DFT results

We ran HSE06 on Cu on Ge's site in rutile GeO2 (P42/mnm) (charge +1, spin 2, about C2v symmetry, nucleus: O with 2 Ge at 1.83 to 1.87 Å and 1 Cu at 1.90 Å, 1.9 Å from the atom with the most spin, mean of 2 alike) and found that its principal component of A(¹⁷O) with the smallest absolute value is -9.00 MHz, its intermediate-magnitude principal value of the ¹⁷O hyperfine tensor is -9.55 MHz, its principal component of A(¹⁷O) with the largest absolute value is -31.4 MHz and its core-polarization contribution to the ¹⁷O isotropic hyperfine coupling constant is 5.93 MHz.

We ran HSE06 on Nb on Zr's site next to a vacancy of O in monoclinic ZrO2 (P21/c) (charge -2, spin 1/2, on the O site with 4 Zr at a mean 2.21 Å, about C1 symmetry, nucleus: O with 2 Zr at 1.99 to 2.08 Å and 1 Nb at 2.32 Å, 2.32 Å from the atom with the most spin) and found that its principal component of A(¹⁷O) with the smallest absolute value is -8.34 MHz, its intermediate-magnitude principal value of the ¹⁷O hyperfine tensor is -8.63 MHz, its principal component of A(¹⁷O) with the largest absolute value is -11.9 MHz and its core-polarization contribution to the ¹⁷O isotropic hyperfine coupling constant is 0.42 MHz.

We ran HSE06 on Ca on Ga's site in β-Ga2O3 (C2/m) (charge +1, spin 1, on the Ga site with 6 O at a mean 2.00 Å, about C1 symmetry, nucleus: O with 3 Ga at 1.91 to 2.06 Å, 4.92 Å from the atom with the most spin) and found that its principal component of A(¹⁷O) with the smallest absolute value is -5.75 MHz, its intermediate-magnitude principal value of the ¹⁷O hyperfine tensor is -5.87 MHz, its principal component of A(¹⁷O) with the largest absolute value is -100 MHz and its core-polarization contribution to the ¹⁷O isotropic hyperfine coupling constant is 27.1 MHz.

We ran HSE06 on a pair made of a substitutional Ta impurity at the Hf site and a substitutional N impurity at the O site in monoclinic hafnium oxide (#14) (charge +1, spin 1/2, on the O site with 3 Hf at a mean 2.08 Å, about C1 symmetry, nucleus: O with 1 Ta at 2.17 Å and 3 Hf at 2.18 to 2.29 Å, 2.85 Å from the atom with the most spin) (remark: this charge is never the stable one) and found that its principal component of A(¹⁷O) with the smallest absolute value is -4.01 MHz, its intermediate-magnitude principal value of the ¹⁷O hyperfine tensor is -4.14 MHz, its principal component of A(¹⁷O) with the largest absolute value is -15.2 MHz and its core-polarization contribution to the ¹⁷O isotropic hyperfine coupling constant is 2.76 MHz.

We ran HSE06 on Y on Al's site next to a vacancy of Al in α-Al2O3 (R-3c) (charge 0, spin 1/2, about C1 symmetry, nucleus: O with 4 Al at 1.84 to 2.01 Å, 2.51 Å from the atom with the most spin) (remark: a lower, rearranged state exists) and found that its principal component of A(¹⁷O) with the smallest absolute value is 1.64 MHz, its intermediate-magnitude principal value of the ¹⁷O hyperfine tensor is 1.71 MHz, its principal component of A(¹⁷O) with the largest absolute value is -45.9 MHz and its core-polarization contribution to the ¹⁷O isotropic hyperfine coupling constant is 13.0 MHz.

We ran HSE06 on a pair made of antisite Si on the Hf sublattice and a substitutional F impurity at the O site in zircon-type hafnium silicate (charge 0, spin 1/2, about C1 symmetry, nucleus: O with 2 Si at 1.66 to 1.70 Å and 1 Hf at 2.30 Å, 1.7 Å from the atom with the most spin) and found that its principal component of A(¹⁷O) with the smallest absolute value is -48.2 MHz, its intermediate-magnitude principal value of the ¹⁷O hyperfine tensor is -48.8 MHz, its principal component of A(¹⁷O) with the largest absolute value is -70.4 MHz and its core-polarization contribution to the ¹⁷O isotropic hyperfine coupling constant is 4.78 MHz.

We ran HSE06 on a pair made of a substitutional Al impurity at the Zn site and a substitutional Ag impurity at the Zn site in zinc oxide (charge +1, spin 1/2, about C1 symmetry, nucleus: O with 3 Zn at 1.94 to 1.99 Å and 1 Ag at 2.13 Å, 2.13 Å from the atom with the most spin) and found that its principal component of A(¹⁷O) with the smallest absolute value is 3.17 MHz, its intermediate-magnitude principal value of the ¹⁷O hyperfine tensor is 3.59 MHz, its principal component of A(¹⁷O) with the largest absolute value is -47.2 MHz and its core-polarization contribution to the ¹⁷O isotropic hyperfine coupling constant is 14.1 MHz.

When a pair made of a Mg vacancy and a substitutional Sc impurity at the Mg site in magnesium oxide (charge +1, spin 1, about C2v symmetry, nucleus: O with 6 Mg at 2.08 to 2.14 Å, 2.94 Å from the atom with the most spin, mean of 4 alike) is calculated with HSE06 (remark: HSE06, which gave the structure, may spread the hole too far), the principal component of A(¹⁷O) with the smallest absolute value is 1.48 MHz, the intermediate-magnitude principal value of the ¹⁷O hyperfine tensor is 1.51 MHz, the principal component of A(¹⁷O) with the largest absolute value is -6.13 MHz and the core-polarization contribution to the ¹⁷O isotropic hyperfine coupling constant is 2.03 MHz.

When a substitutional Tc impurity at the Si site in quartz (silica) (#154) (charge +1, spin 1, about C2 symmetry, nucleus: O with 1 Si at 1.66 Å and 1 Tc at 1.80 Å, 1.8 Å from the atom with the most spin, mean of 2 alike) is calculated with HSE06, the principal component of A(¹⁷O) with the smallest absolute value is 6.38 MHz, the intermediate-magnitude principal value of the ¹⁷O hyperfine tensor is -9.42 MHz, the principal component of A(¹⁷O) with the largest absolute value is -15.8 MHz and the core-polarization contribution to the ¹⁷O isotropic hyperfine coupling constant is 8.39 MHz.

We ran HSE06 on a pair made of an O vacancy and a substitutional Ge impurity at the Y site in cubic yttrium oxide (#206) (charge -2, spin 1/2, on the Y site with 6 O at a mean 2.28 Å, about C1 symmetry, nucleus: O with 4 Y at 2.19 to 2.32 Å, 3.43 Å from the atom with the most spin) and found that its principal component of A(¹⁷O) with the smallest absolute value is -7.52 MHz, its intermediate-magnitude principal value of the ¹⁷O hyperfine tensor is -7.72 MHz, its principal component of A(¹⁷O) with the largest absolute value is -14.9 MHz and its core-polarization contribution to the ¹⁷O isotropic hyperfine coupling constant is 1.67 MHz.

When Al on Hf's site next to W on Hf's site in HfZrO4 (Pc) (polar orthorhombic phase, Hf and Zr in alternate (001) planes, charge -1, spin 1, about C1 symmetry, nucleus: O with 1 W at 1.98 Å and 2 Zr at 2.03 to 2.12 Å, 1.98 Å from the atom with the most spin) is calculated with HSE06, the principal component of A(¹⁷O) with the smallest absolute value is 1.48 MHz, the intermediate-magnitude principal value of the ¹⁷O hyperfine tensor is -4.18 MHz, the principal component of A(¹⁷O) with the largest absolute value is 6.91 MHz and the core-polarization contribution to the ¹⁷O isotropic hyperfine coupling constant is 1.98 MHz.

We ran HSE06 on Ge on La's site next to Ge on La's site in hexagonal La2O3 (P-3m1) (charge -1, spin 1/2, about C1 symmetry, nucleus: O with 4 La at 2.30 to 2.56 Å, part of the defect, 3.38 Å from the atom with the most spin) (remark: this charge is never the stable one) and found that its principal component of A(¹⁷O) with the smallest absolute value is -0.08 MHz, its intermediate-magnitude principal value of the ¹⁷O hyperfine tensor is -0.10 MHz, its principal component of A(¹⁷O) with the largest absolute value is -0.74 MHz and its core-polarization contribution to the ¹⁷O isotropic hyperfine coupling constant is 0.05 MHz.